First-principles data

Calculations on ZnAlPS (R3m) with r²SCAN yield an atomic volume of 20.1 Å^3/atom.
Calculations on a (010)-oriented surface of Cu2GeTeSe2 (Imm2) with r²SCAN (remark: on (010), C next to Se, O to Cu and Ge) yield a kinetic barrier to dissociative adsorption of CO2 gas with the r2SCAN meta-GGA of 2.03 eV, an E_a(CO2* dissociation, r2SCAN) of 2.18 eV, a r²SCAN transition state energy for dissociative chemisorption of CO2 of 2.03 eV and a r2SCAN energy of CO2 fragments coadsorbed on neighboring sites of 1.61 eV.